{"formula": "amorphous Si3N4 with 4.3 NH2 and 4.3 NH per nm²", "case": "reaction C11H19O2* + H* → Hthd at a full inhibitor layer of 2,2,6,6-tetramethyl-3,5-heptanedione (enol) (bound by Hthd + NH2* → C11H19O2* + NH3; 1.7 per nm²), 1.16 nm² cell", "xc": "rev-vdW-DF2//r²SCAN+rVV10", "remark": "r2SCAN+rVV10 missed its lab check on layers' densities and losses; its edge-sharing tetrahedra may be unusually reactive; one patch of a glass that a learned potential made; the slab has a lower form", "energy change of reaction, with the gaseous product released from the surface [eV]": 3.60}
{"formula": "gaseous Hf(NEt2)⁺", "case": "singlet, cation of: (diethylamido)hafnium", "xc": "ωB97M-V//ωB97X-D3(BJ)", "singlet–triplet electronic energy gap (ET − ES) [eV]": 0.59}
{"formula": "Ti(OiPr)4 adsorbed on bare monoclinic ZrO2(-111)", "case": "coverage 0.56 per nm², reacted: split into TiC9H21O3 (on O and Zr) and C3H7O (on Zr), 1 Ti-O bond opened", "xc": "ωB97M-V//r²SCAN+rVV10", "remark": "not checked against measurements; other products may be lower", "reactive chemisorption energy, gas-phase reference (negative = exothermic) [eV]": -4.05}
{"formula": "AlHBr2(ads) on W(110)", "xc": "r²SCAN+rVV10//rev-vdW-DF2", "remark": "the same calculation in rev-vdW-DF2 missed its lab check; some starts fell apart, so it may be short-lived", "chemisorption or physisorption energy (negative if bound) [eV]": -3.37, "formation energy (reference species: Al(s), HBr(g), H2(g)) [eV]": -5.04}
{"formula": "w-Ga0.75Sc0.25N:Gd with Gd at 2.08% of cation sites", "case": "zero stress, one Ga35Sc12GdN48 special quasirandom structure (SQS)", "xc": "r²SCAN+rVV10", "remark": "not checked against measurements", "static dielectric tensor component ε11 = ε22 at constant strain (3 ∥ c)": 10.56, "ε33^S (static)": 12.81}
{"formula": "α-Al3Y", "case": "single-crystalline, (10-11) top surface, in-plane current with I ⟂ [-12-10], specularity parameter p = 0 at all surfaces", "xc": "r²SCAN + a Boltzmann size-effect model", "remark": "not checked against measurements; its bulk resistivity comes from a calculation that missed its lab check", "resistivity of a 5 nm wide square wire at 295 K [μΩ·cm]": 60.3, "resistivity of a 10 nm wide square wire at 295 K [μΩ·cm]": 38.5, "resistivity of a 20 nm wide square wire at 295 K [μΩ·cm]": 27.5}
{"formula": "the gas-phase ion-pair formation e⁻ + FeH(CO)4 → FeH(CO)3⁻ + CO⁺ + e⁻", "xc": "PBE0-D3(BJ)//ωB97X-D3(BJ)", "remark": "not checked against measurements; the double hybrid and the other functionals disagree; a ground state's spin is unsure", "thermochemical reaction threshold ΔE(0 K) [eV]": 13.66}
{"formula": "Ba3Ir4Ge16 (barium iridium germanide)", "sg": "I4/mmm", "case": "structure optimized with r2SCAN", "xc": "r²SCAN + Boltzmann transport with a constant relaxation time", "remark": "this method missed its lab check on Hall coefficients for a constant mean free path; a component's sign depends on the scattering that is assumed", "weak-field ordinary Hall coefficient at 295 K with the magnetic field along the a axis [×10⁻¹⁰ m³/C]": 4.92, "weak-field ordinary Hall constant at 295 K for a c-axis field (positive if hole-like) [×10⁻¹⁰ m³/C]": 2.04, "ordinary RH at 295 K (low-field limit, directional average, negative if electron-like) [×10⁻¹⁰ m³/C]": 3.96}
{"formula": "gas-phase dissociative electron attachment e⁻ + BCl2(StBu) → BCl2⁻ + StBu", "xc": "r²SCAN-D4//ωB97X-D3(BJ)", "remark": "not checked against measurements", "thermochemical reaction threshold ΔE(0 K) [eV]": 3.10}
{"formula": "vanadium–zinc neutral-atom pair in isolation", "case": "lowest electronic state found, classical scattering, repulsive part of the potential, vs. center-of-mass energy", "xc": "scalar-relativistic r²SCAN", "remark": "not checked against measurements", "transport cross-section σtr at E = 100 eV [Å²]": 3.44, "transport cross-section σtr at E = 300 eV [Å²]": 2.05, "transport cross-section σtr at E = 1000 eV [Å²]": 1.06, "transport cross-section σtr at E = 3000 eV [Å²]": 0.554}
{"formula": "NiSi", "sg": "Pnma", "case": "dissolved Ga, rich limits set by the pure elements or spontaneous vacancies, ignoring other compounds", "xc": "RPBE on r²SCAN geometries", "remark": "not checked against measurements", "Ni-rich equilibrium activation enthalpy of interstitial diffusion, with its most stable site as the zero of energy [eV]": 4.58, "Si-rich equilibrium activation enthalpy of interstitial diffusion, with its most stable site as the zero of energy [eV]": 3.65}
{"formula": "gas-phase dissociation SnEt2Cl2 → SnEt2Cl + Cl", "xc": "ωB97M-V//ωB97X-D3(BJ)", "remark": "not checked against measurements", "ΔE_diss(0 K) [eV]": 4.08}
{"formula": "yttrium–cesium neutral-atom pair in isolation", "case": "lowest electronic state found, classical scattering, repulsive part of the potential, vs. center-of-mass energy", "xc": "scalar-relativistic ωB97M-V", "remark": "not checked against measurements", "transport cross-section σtr at E = 100 eV [Å²]": 6.11, "transport cross-section σtr at E = 300 eV [Å²]": 3.67, "transport cross-section σtr at E = 1000 eV [Å²]": 1.93, "transport cross-section σtr at E = 3000 eV [Å²]": 1.02}
{"formula": "a free-standing (100) film of 6 cation layers cut from rutile (P42/mnm) TiO2", "case": "2×2 cell, with 3 H2O taken up on each face per 54 Å² cell", "xc": "LDA on r²SCAN+rVV10 geometries", "remark": "not checked against measurements; sensitive to the arrangement of H", "magnitude of the vacuum potential step across the slab [eV]": 0.00}
{"formula": "β-Ga2O3 (C2/m) with substitutional H_O at a concentration of 1.6×10²¹ cm⁻³ (2.78% of O sites)", "case": "ordered array of neutral impurities, 3 nearest-neighbor Ga of which 1 tetrahedral, pure host's r2SCAN lattice, local symmetry Cs, spin-orbit coupling neglected", "xc": "DFT (r2SCAN)", "remark": "not checked against measurements; another form is close in energy, and other methods may prefer it", "impurity potential seen by electrons 1.21 eV from EC at a crystal momentum transfer of 0.67 Å⁻¹ (rms matrix element × V_cell) [eV Å³]": 160}
{"formula": "a shorted capacitor of polar (Pca21) Hf0.5Zr0.5O2 (001) between Mo(110) electrodes", "case": "8 cation planes thick, ordered alloy, bcc Mo strained to fit the film, abrupt single-domain model, polarization counted from cubic fluorite, with 1/2 O removed and 1/2 N added for each outermost cation at its top interface, polarized toward the top interface", "xc": "PBEsol on r²SCAN+rVV10 geometries", "remark": "not checked against measurements; includes any change in the interface's reconstruction", "energy change from the stoichiometric interface (relative to O2 and N2 at 0 K, uncorrected) [eV per O replaced]": 1.83}
{"formula": "TiSi2 (titanium disilicide)", "sg": "Fddd", "case": "cleavage fracture on (001) planes, C54, lattice parameters b < a < c, interplanar spacing at the cut 2.13 Å, Ti and Si in the top layer of each surface", "xc": "RPBE on rescaled r²SCAN geometries", "remark": "not checked against measurements", "relaxed work of separation W_sep in the 1×1 surface cell (both surfaces combined) [J m⁻²]": 3.50, "unrelaxed work of separation (both surfaces combined) [J m⁻²]": 3.53, "ideal cleavage strength (rigid separation, estimated at the opening where the r2SCAN stress peaks) [GPa]": 32.2}
{"formula": "Si(111) with one Cl on each top Si atom", "case": "etch step (*Si)3SiCl + Cl(g) → (*Si)2SiCl2 + *Si• (Cl• breaking the Si-Si back bond), surface area of 1.15 nm² per cell", "xc": "HSE06-D3(BJ)//r²SCAN+rVV10", "remark": "this method missed its lab check on barriers; its electronic state is in doubt; semilocal DFT tends to lower or remove radicals' barriers; the etchant has already bound at the start; the saddle may be that of another motion", "ETS − EIS [eV]": 0.22, "overall barrier (largest rise from any state to a later one) [eV]": 0.22}
{"formula": "CaNi2Si2", "sg": "I4/mmm", "xc": "DFT (r2SCAN)", "remark": "not checked against measurements", "λep": 0.340, "λtr (∥ a)": 0.398, "transport electron-phonon coupling strength λtr for current along c": 0.337, "logarithmically averaged phonon energy ħω_log [meV]": 20.6}
{"formula": "wurtzite ZnO", "sg": "P63mc", "case": "Hf on Zn's site, charge +2, no free-carrier scattering, averaged over directions", "xc": "HSE06 (partly with r²SCAN force constants) + T-matrix and Boltzmann transport", "remark": "the same calculation in r2SCAN missed its lab check on dopants that give free carriers; the defect's scattering is probably a little low; the change in the bonds probably reaches beyond the atoms calculated", "lattice heat conductivity for 1 × 10¹⁷ defects per cubic centimetre at 300 K [W/mK]": 54.0, "phonon thermal conductivity at 300 K and a defect density of 1 × 10¹⁸ cm⁻³ [W/mK]": 52.8, "lattice thermal conductivity at 300 K for a defect concentration of 1 × 10¹⁹ cm⁻³ [W/mK]": 46.5, "phonon thermal conductivity at 300 K and a defect density of 1 × 10²⁰ cm⁻³ [W/mK]": 27.9, "lattice part of the thermal conductivity at 300 K with 1 × 10²¹ defects per cm³ [W/mK]": 10.0}
{"formula": "decomposition of surface-bound CHC to surface-bound C2 and H on Ru(0001) with 3.9 coadsorbed O atoms per nm²", "case": "in-plane cell area 1.02 nm²", "xc": "harmonic transition-state theory on rev-vdW-DF2", "remark": "this method missed its lab check on clean surfaces' barriers; the layer rearranges into a higher form than its reference, and a lower one may exist", "log₁₀ of the forward rate constant kf (s⁻¹) at 200 °C": -0.5, "log₁₀ of the forward rate constant kf (s⁻¹) at 300 °C": 2.0, "log₁₀ of the forward rate constant kf (s⁻¹) at 400 °C": 3.7, "log₁₀(k_−1/s⁻¹), reverse step, per site with θ = 1 for each reacting adsorbate, T = 300 °C": 7.7}
{"formula": "amorphous mixed oxide of indium, gallium and zinc in the atomic proportions 3:2:1", "case": "In atom (bonded to 6 O at 2.03 to 2.61 Å), sample 1, generated by quenching, no defect introduced", "xc": "r²SCAN with semicore states", "remark": "such values missed their lab check, which had only other elements; a learned potential made the glass", "¹¹⁵In C_Q [MHz]": -370}
{"formula": "single Ga atom on freestanding GaSe monolayer with one Se vacancy in the top Se layer", "xc": "HSE06+rVV10 on r²SCAN+rVV10 geometries", "remark": "not checked against measurements; may not be converged; a trap on the path costs more to leave", "ΔE‡ for downward passage through the sheet, relative to the landing site on the upper face [eV]": 2.40, "bottom-to-top penetration barrier (Eb) from the as-landed adsorbed state [eV]": 2.10}
{"formula": "bare RuAl (110) substrate", "case": "surface Ru atom (bonded to 6 Al and 4 Ru, and to N of the adsorbate; 0.2 Å above the adsorbate-free surface's top heavy atom; one of 2 alike) beside intact adsorbed SiH(NMe2)3, 1.00 nm⁻² coverage", "xc": "r²SCAN on r²SCAN+rVV10 geometries", "remark": "at best metastable, as a reacted form is lower", "Bader effective charge of ruthenium in the ground state [e]": -1.52, "Bader charge on core-ionised Ru, counting the hole's positive charge [e]": -1.38}